First-principles data

crystal & symmetry & case & method & result \\
\hline
HfV3O8 & #8 & neutral vanadium vacancy (Vac_V) (site 2 of 3), 36-atom cell & HSE06 hybrid DFT & DOS within ~0.4 eV of EF 0.000 states/eV per atom; total spin magnetic moment of the cell 4 μ_B; highest spin moment of any atom 0.847 μ_B \\
VNiP & #189 & - & DFT (PBEsol) & DOS within ~0.4 eV of EF 0.924 states/eV per atom \\
MnCo2Al4 & #166 & Fe incorporated on the Mn sublattice (FeMn), 1 in 6 & r2SCAN+rVV10 & DOS within ~0.4 eV of EF 0.413 states/eV per atom; spin polarization around the Fermi energy 5.00 %; total spin magnetic moment of the cell 0.129 μ_B; highest spin moment of any atom 3.249 μ_B \\
Si6C5Ge & #6 & - & r2SCAN meta-GGA & DOS within ~0.4 eV of EF 0.074 states/eV per atom \\
Co4PtNi4 & I4/mmm & - & BEEF-vdW & DOS within ~0.4 eV of EF 1.073 states/eV per atom; spin polarization around the Fermi energy -63.00 %; highest spin moment of any atom 1.715 μ_B \\
PdF5 & #15 & - & HISS & DOS within ~0.4 eV of EF 0.411 states/eV per atom \\
body-centered cubic Ta & - & substitutional Y atom (YTa), 1 in 32 & DFT (PBEsol) & DOS within ~0.4 eV of EF 1.293 states/eV per atom \\
TaSe2 & C2/m & - & HSE12 & DOS within ~0.4 eV of EF 0.287 states/eV per atom \\
Hf2CoAl8 & #65 & Pb incorporated on the Al sublattice (PbAl) (site 1 of 3), 1 in 24 & DFT (PBEsol) & DOS within ~0.4 eV of EF 0.389 states/eV per atom \\
AlB2-type YB2 & - & Na incorporated on the Y sublattice (NaY), 1 in 8 & DFT (PBEsol) & DOS within ~0.4 eV of EF 0.301 states/eV per atom \\
Y2PtAl & #123 & neutral Pt antisite on the Al site (PtAl), 32-atom cell & r2SCAN meta-GGA & DOS within ~0.4 eV of EF 0.461 states/eV per atom \\
La5Ru2Sn & #69 & - & HSE06 hybrid DFT & DOS within ~0.4 eV of EF 0.744 states/eV per atom \\